Simulation summary

Na2BaCeF8 (space group I-4m2) by r2SCAN shifted to the HSE06 gap → no(589 nm) 1.55, refractive index at 589 nm for light polarized along c 1.56
Mg(HF)2(AsF6)2 (space group No. 2) by r2SCAN+rVV10 shifted to the HSE06 gap → real part of the refractive index at 589 nm with the electric field 28° off the a axis 1.39, principal refractive index at 589 nm (axis inclined 17° to c) 1.39, principal refractive index at 589 nm (33° from b) 1.42